Computed values

| Compound | Space group | System | observed | Theory | Remark | Result |
|---|---|---|---|---|---|---|
| ScNiSn | P-62c | - | - | r2SCAN meta-GGA | - | calculated band gap 0.00 eV |
| Mg2Al7 | P-31m | (10-10) surface | - | r2SCAN meta-GGA | - | surface energy 0.86 J/m² |
| ScTi2N2 | P-3m1 | - | - | r2SCAN meta-GGA | - | density 4.64 g/cm³; cohesive energy 6.23 eV/atom; states at Fermi level 0.534 per eV per atom |
| CaCd8Mg7Se8Te8 | P1 | - | - | HSEsol | - | formation energy -0.96 eV per atom |
| ErSi2Sm2 | P4/mbm | - | - | r2SCAN meta-GGA | - | volume 24.5 Å³ per atom |
| ZnIn2Te4 | I-4 | - | smallest direct gap = 1.87 eV (reflectivity) | HSE06 hybrid DFT | - | calculated least direct gap 1.73 eV |
| La2O7SrW | P2_1/c | (100) slab | - | DD-RSH-CAM, as a correction to r2SCAN+rVV10 | about 1.1 eV more on a face of like energy | ionisation energy by DD-RSH-CAM 5.24 eV; electron affinity by DD-RSH-CAM -0.32 eV |
| Ge2Li2O5 | Ccc2 | - | - | HSE06 hybrid DFT | - | calculated least direct gap 5.50 eV; density 3.49 g/cm³; energy above competing phases -1 meV/atom |
| CSc2 | P-3m1 | no spin | - | r2SCAN+rVV10 | - | volume 17.9 Å³ per atom |
| GeO16Si7 | Immm | - | - | r2SCAN meta-GGA | - | bulk modulus 302 GPa |
| HfNi2Sb | P6_3/mmc | (10-12) slab, no spin | - | r2SCAN+rVV10 | - | work function 4.07 eV |
| Cu2FeGeSe4 | I-42m | (001) slab | - | r2SCAN meta-GGA | may be polar | surface energy 0.78 J/m² |